compound, system, functional, remark, Bader charge of the N atom (in the top atomic layer) [e], Bader charge of the N atom (in the fourth atomic layer) [e], Bader charge of the N atom (in the eighth atomic layer) [e]
H-covered diamond(111), "neutral N atom on C's site, simulation cell of area 0.88 nm²", r²SCAN+rVV10, "a carrier lies partly on the slab's underside; a state is metallic, and so sensitive to the k-mesh; charges from the smooth valence density", -1.03, -0.91, -0.90